Q: What does ωB97X-D3(BJ) give for the transition state of the gas-phase ligand exchange SnCl2 + SiH(CH3)3 → SnHCl + SiCl(CH3)3 (singlet path)?
A: The forming Si–Cl bond length is 2.46 angstrom and the MBO(Si···Cl) for the bond being formed is 0.52.

Task: estimate the ωB97X-D3(BJ) result for the gas-phase formation of SiHCl(OH)2 and HCl from SiHCl2OH and H2O by protonolysis.
Answer: Si–Cl interatomic distance for the bond that reacts in the first reactant 2.04 angstrom, Mayer bond order (MBO) of the reactive Si–Cl bond in the first reactant 1.18, Si partial charge in the first reactant (Hirshfeld scheme) 0.41 e, reacting H-O bond distance in reactant 2 0.96 angstrom and Mayer bond order in reactant 2 of the H–O bond involved in the reaction 1.00

Task: estimate the ωB97X-D3(BJ) result for the gas-phase silylation TS for MoOCl3 + Si2Cl6 → MoO(SiCl3)Cl2 + SiCl4 (on the doublet surface).
Answer: forming Si–Cl bond length 2.33 angstrom and MBO(Si···Cl) for the bond being formed 0.64

Q: What does ωB97X-D3(BJ) give for the saddle point for the gas-phase SiHClF2 + HF → SiHF3 + HCl protonolysis reaction (on the singlet potential energy surface)?
A: The length of the breaking Si–Cl bond is 2.33 angstrom, the MBO(Si–Cl) for the breaking bond is 0.74, the length of the breaking H–F bond is 1.05 angstrom, the MBO(H–F) for the breaking bond is 0.60, the forming Si–F bond length is 1.88 angstrom and the MBO(Si···F) for the bond being formed is 0.59.